La2Pt3CuSn4 (space group P-4m2) was studied in r²SCAN, where its states at the Fermi level equals 0.41 per eV per atom. tetragonal Mg-Ni-Sn compound MgNiSn (space group P4/nmm, #129) was studied in r²SCAN, where its states at the Fermi level equals 0.57 per eV per atom. Within r²SCAN, orthorhombic LaBN (space group Cmcm, #63) is found to have a states at the Fermi level of 0.27 per eV per atom. Within r²SCAN, Mg5Pt4Zn4 (space group I4/m) is found to have a states at the Fermi level of 0.27 per eV per atom. Within r²SCAN, rhombohedral Sr-Y-Mg-Ni compound SrYMg$_2$Ni$_8$ (space group R3m, #160) is found to have a states at the Fermi level of 0.83 per eV per atom. Within r²SCAN, monoclinic Sc$_6$AsSe$_5$ (space group C2/m, #12) is found to have a states at the Fermi level of 0.49 per eV per atom. Within r²SCAN, orthorhombic Pt-Cu-Zn compound Pt$_3$Cu$_4$Zn (space group Immm, #71) is found to have a states at the Fermi level of 0.33 per eV per atom. Within r²SCAN, Sc2RuIrGa4 (space group Amm2) is found to have a states at the Fermi level of 0.60 per eV per atom. Within r²SCAN, orthorhombic Rh-Zn-Ga compound Rh$_4$ZnGa$_3$ (space group Pmmm, #47) is found to have a states at the Fermi level of 0.18 per eV per atom. Within r2SCAN+rVV10, monoclinic BaAuSb$_3$ (barium gold antimonide) (space group P2$_1$/m, #11) is found to have a states at the Fermi level of 0.36 per eV per atom. rhombohedral Y$_3$Te$_2$ (yttrium telluride) (space group R$\bar{3}$m, #166) was studied in r2SCAN+rVV10, where its states at the Fermi level equals 0.58 per eV per atom. orthorhombic RbYAuTe$_3$ (rubidium yttrium gold telluride) (space group Cmcm, #63) was studied in r2SCAN+rVV10, where its states at the Fermi level equals 0.47 per eV per atom. Within r²SCAN, orthorhombic Zr$_6$O (zirconium oxide) (space group Pnma, #62) is found to have a states at the Fermi level of 0.79 per eV per atom. Within r²SCAN, NbRhPdPt (space group I-4m2) is found to have a states at the Fermi level of 0.67 per eV per atom. cubic Ti-Mn-Co compound TiMn$_2$Co (space group F$\bar{4}$3m, #216) was studied in r²SCAN, where its states at the Fermi level equals 0.45 per eV per atom. orthorhombic Ni-Cu-Ga compound Ni$_5$CuGa$_6$ (space group Cmmm, #65) was studied in r²SCAN, where its states at the Fermi level equals 0.34 per eV per atom.